We ran r2SCAN on Al3BaGa (I4mm) and found that its volume is 23.0 Å³ per atom.